First-principles data

| Formula | Space group | Case | Functional | Calculated bandgap energy [eV] | measured |
|---|---|---|---|---|---|
| Ba4Au | Pm-3m | - | HSE06 hybrid DFT | 0.00 | - |
| Mg2Pb3S5 | R-3m | under uniaxial strain of +2% in the [1-100] direction, other dimensions fixed | PBEsol0 | 1.27 | - |
| In2Ge2O7 | P21/c | - | r²SCAN+D3(BJ) | 2.70 | In2Ge2O7 (C2/m): band gap 4.43 eV |
| PtIr2Cu3 | P-6m2 | - | HSE06 hybrid DFT | 0.00 | - |